Simulation summary

| Crystal | Symmetry | Method | Remark | Calculated direct band gap [eV] |
|---|---|---|---|---|
| mercury zinc telluride (Hg₂Zn₃Te₅) | No. 119 | rev-vdW-DF2 | doubtful: the gap is so narrow that the bands may be crossed or inverted | 0.044 |